Crystal	Space group	Case	Method	Remark	Result
low-density a-InGaZnO4 (5.24 g/cm³) with interstitial H	-	-	DD-PBE0	a learned potential made the glass; not checked against measurements	standard deviation σ of the site-resolved (+1/-1) charge-state transition levels (hydride centers only at charge -1) 0.19 eV
α-quartz SiO2	P3221	B on Si's site next to N on O's site, charge 0, spin 1, about C1 symmetry, nucleus: Si with 3 O at 1.59 to 1.60 Å and 1 N at 1.78 Å, 1.78 Å from the atom with the most spin	DFT-HSE06	the ground state is unsure; HSE06, which gave the structure, may spread the hole too far	spin density integrated over the atom's Voronoi cell 0.013 electrons; site-projected net spin of s character (PAW sphere) -0.006 electrons; l = 1 component of the spin population in the atom's PAW sphere -0.010 electrons; d contribution to the site's PAW-sphere spin magnetisation 0.008 electrons
reaction Ru(PhEt)(chd)* + O* → Ru(cyclo[C(CHCH3)CHCHCHCHCH])(chd)* + OH* on Ru(0001) precovered with 5.0 O per nm²	-	1.59 nm² cell, PhEt: ethylbenzene, chd: 1,3-cyclohexadiene	RPBE//rev-vdW-DF2	-	activation energy relative to the separately adsorbed reactants 1.44 eV